Crystal	Case	Method	Migration energy ΔEm [eV]
body-centered cubic tungsten	W-vacancy-assisted migration of W-site Mo, path: the lowest for long-range travel	PBEsol	1.74